Calculated properties

Calculations on reacted SiH3(NiPr2) (split into C6H14NSi (on N and Si), H (on Si) and 2 × H (on N)) on beta-Si3N4 (0001) (clean surface) (adsorbed at an areal density of 0.67/nm²) with r2SCAN on r2SCAN+rVV10 geometries (remark: the surface is metastable, as it has a lower form; other products may be lower) yield a change in the vacuum energy level from the adsorbate-free to the adsorbate-covered surface of -0.65 eV.
Calculations on reacted SiH2(NEt2)2 (turned into C8H23N2Si (with H from the slab, on Ga and O)) on amorphous InGaZnO4 with 6.9 OH groups/nm² (adsorbed at an areal density of 0.43/nm²) with r2SCAN on r2SCAN+rVV10 geometries (remark: one small patch, and a learned potential made the glass; the surface is metastable, as it has a lower form; other products may be lower) yield a change in the vacuum energy level from the adsorbate-free to the adsorbate-covered surface of -0.42 eV.
With r2SCAN on r2SCAN+rVV10 geometries, we obtain for intact adsorbed EtCOOH on clean monoclinic HfO2(-111) slab (adsorbed at an areal density of 0.76/nm²) (remark: at best metastable, as a reacted form is lower; a bond of the surface opens) a change in the vacuum energy level from the adsorbate-free to the adsorbate-covered surface of -0.23 eV.
With r2SCAN on r2SCAN+rVV10 geometries, we obtain for intact adsorbed SiMe2(NMe2)2 on Cu2O(111) (clean surface) (adsorbed at an areal density of 0.81/nm²) (remark: another termination may be more stable; the surface is metastable, as it has a lower form) a change in the vacuum energy level from the adsorbate-free to the adsorbate-covered surface of -1.36 eV.
Calculations on intact adsorbed BuNH2 on (101) face of alpha-cristobalite SiO2 with 2.4 O-bound trimethylsilyl groups and 2.4 OH groups per square nanometre (adsorbed at an areal density of 0.61/nm²) with r2SCAN on r2SCAN+rVV10 geometries (remark: one of several forms of this termination) yield a change in the vacuum energy level from the adsorbate-free to the adsorbate-covered surface of -0.22 eV.
Calculations on intact adsorbed Hf(NMe2)4 on beta-Ga2O3 (010) (clean surface) (adsorbed at an areal density of 0.73/nm²) with r2SCAN on r2SCAN+rVV10 geometries (remark: the surface is metastable, as it has a lower form; partly dissociated, with a bond stretched by over 18%; a bond of the surface opens) yield a change in the vacuum energy level from the adsorbate-free to the adsorbate-covered surface of -1.45 eV.
With r2SCAN on r2SCAN+rVV10 geometries, we obtain for intact adsorbed thiophene on bare TiO2 anatase (101) surface (adsorbed at an areal density of 0.86/nm²) a change in the vacuum energy level from the adsorbate-free to the adsorbate-covered surface of -0.42 eV.
Calculations on intact adsorbed AlMe2(OiPr) on GaN(10-10) (clean surface) (adsorbed at an areal density of 1.01/nm²) with r2SCAN on r2SCAN+rVV10 geometries (remark: at best metastable, as a reacted form is lower) yield a change in the vacuum energy level from the adsorbate-free to the adsorbate-covered surface of -0.06 eV.
Calculations on reacted GaMe3 (split into C2H6ClGa (with Cl from the slab, on Cl) and CH3 (on Ge)) on Si0.5Ge0.5(100)(2×1) surface with one chlorine atom bonded to each end of every dimer (adsorbed at an areal density of 0.82/nm²) with r2SCAN on r2SCAN+rVV10 geometries (remark: one random arrangement of the alloy; other products may be lower) yield a change in the vacuum energy level from the adsorbate-free to the adsorbate-covered surface of -0.70 eV.
With r2SCAN on r2SCAN+rVV10 geometries, we obtain for intact adsorbed tricarbonyl(2,3-dimethylbutadiene)ruthenium on amorphous Al2O3 with 7.2 OH groups/nm² (adsorbed at an areal density of 0.90/nm²) (remark: one small patch, and a learned potential made the glass; the surface is metastable, as it has a lower form) a change in the vacuum energy level from the adsorbate-free to the adsorbate-covered surface of -0.21 eV.
Calculations on reacted SiH2I2 (split into H2ISi (on O) and I (on La)) on hydroxylated hexagonal La2O3(0001), with 10.0 OH per nm² (coverage 0.83 per nm²) with r2SCAN on r2SCAN+rVV10 geometries (remark: one of several forms of this termination; the surface is metastable, as it has a lower form; other products may be lower) yield a change in the vacuum energy level from the adsorbate-free to the adsorbate-covered surface of 1.52 eV.
Calculations on intact adsorbed acetone on Si(100)(2×1) with 0.5 ML OH and 0.5 ML H paired on each dimer, with OH confined to one side of the row (adsorbed at an areal density of 0.85/nm²) with r2SCAN on r2SCAN+rVV10 geometries (remark: the surface is metastable, as it has a lower form; at best metastable, as a reacted form is lower) yield a change in the vacuum energy level from the adsorbate-free to the adsorbate-covered surface of -0.73 eV.
Calculations on intact adsorbed SF6 on bare monoclinic ZrO2(-111) (coverage 0.75 per nm²) with r2SCAN on r2SCAN+rVV10 geometries yield a change in the vacuum energy level from the adsorbate-free to the adsorbate-covered surface of -0.31 eV.
With r2SCAN on r2SCAN+rVV10 geometries, we obtain for intact adsorbed AsH3 on bare GaAs(110) (coverage 0.74 per nm²) a change in the vacuum energy level from the adsorbate-free to the adsorbate-covered surface of -0.49 eV.
Calculations on the adsorbed product of the step C-H* + Hf(NMe2)4 → C-Hf(NMe2)3* + HNMe2 on diamond(111), with one H on each top C atom (coverage 1.14 per nm²) with r2SCAN on r2SCAN+rVV10 geometries (remark: the product may have lower forms) yield a change in the vacuum energy level from the adsorbate-free to the adsorbate-covered surface of -0.49 eV.